{"compound": "ScNi5Zn7", "space_group": "Imm2", "method": "DFT (r2SCAN)", "density of states at the Fermi energy [per eV per atom]": 0.45}
{"compound": "Sc4SbP2", "space_group": "Cmcm", "method": "DFT (r2SCAN)", "density of states at the Fermi energy [per eV per atom]": 0.61}